HSE06 on r2SCAN geometries gives an O atom (bonded to 1 In and 2 Ga; to 2 In and 2 Ga without the defect; 3.20 Å from the defect) at an O vacancy holding two H (charge 0; as two H on metals; the missing O was bonded to 2 In and 1 Ga; nearest metals Ga at 1.9 Å, Ga at 2.7 Å, In at 2.9 Å, Ga at 3.2 Å and In at 3.3 Å) in amorphous In-Ga-O with In:Ga = 1:2 (remark: such values missed their lab check; a learned potential made the glass) a ¹⁷O QCC (C_Q) of 4.32 MHz. r2SCAN meta-GGA predicts that an O atom (bonded to 1 Ga and 2 Zn at 1.82 to 2.03 Å) in amorphous Ga-Zn-O with Ga:Zn = 2:1 (defect-free, melt-quenched sample 6) (remark: such values missed their lab check; a learned potential made the glass) has a ¹⁷O QCC (C_Q) of 5.34 MHz and an EFG asymmetry parameter η of 0.55. r2SCAN meta-GGA predicts that an O atom (bonded to 3 In and 1 Ga at 1.82 to 2.40 Å) in amorphous In-Ga oxide (In:Ga = 2:1) (defect-free, quenched sample 3) (remark: such values missed their lab check; a learned potential made the glass) has a ¹⁷O QCC (C_Q) of -1.44 MHz and an EFG asymmetry parameter η of 0.76. r2SCAN meta-GGA predicts that an O atom (bonded to 1 In and 2 Ga; 2.29 Å from the defect) at interstitial H (charge -1; as H on metal; nearest metals In at 1.8 Å, Ga at 1.9 Å, Ga at 2.3 Å, In at 2.6 Å and Ga at 3.7 Å) in amorphous indium gallium zinc oxide with an atomic ratio of In:Ga:Zn = 3:2:1 (remark: such values missed their lab check; a learned potential made the glass; usually not the lowest form at this charge; includes a lasting rearrangement of the glass) has a ¹⁷O QCC (C_Q) of 4.12 MHz and an EFG asymmetry parameter η of 0.61.